{"compound": "a single Cu adatom on Cu(111) with Ga in a quarter of its top layer", "method": "transition-state theory on r2SCAN+rVV10", "remark": "not checked against measurements; the added element's arrangement is assumed; only a scale, as the barrier is under 3 kT", "hopping rate per path in the easiest direction at 400 °C [s⁻¹]": 9.8e+10}